First-principles data

Calculations on ZnCdTe2 (space group P-4m2) with HSEsol yield a net spin moment of 0.0 Bohr magnetons per atom.